Computed values

1. orthorhombic In3Ag in Cmmm: GGA-PBE density of states within about 0.2 eV of the Fermi energy 0.400 states/eV per atom, avg. Fermi velocity v_F 11.26 10⁵ m/s
2. cubic CoCu2Au in F-43m: GGA-PBE ρ_calc 11.81 g/cm³, mean nearest-neighbour (NN) spacing 2.595 Å, lattice constant a 5.994 Å, average Co-site bond length (8 nearest neighbors) 2.595 Å
3. tetragonal GaNaSeTe in P4mm: r²SCAN formation energy -0.4 eV/atom
4. ScTiIr6B in F-43m: MACE-MPA-0 (machine-learned potential) mean atomic volume 14 A^3/atom
5. monoclinic Mg2PdPt in C2/m: GGA-PBEsol density of states within about 0.2 eV of the Fermi energy 0.404 states/eV per atom, avg. Fermi velocity v_F 7.247 10⁵ m/s
6. PbSiGe6 in Amm2: PBEsol+D3 theoretical band gap 0.0 eV
7. monoclinic SnGeSi6O16 in C2, -2% biaxial strain in the (010) plane: PBE+D3(BJ) effective mass of electrons 0.73 m0
8. trigonal WSnS2Se2 in P3m1: DFT-LDA theoretical band gap 0.0 eV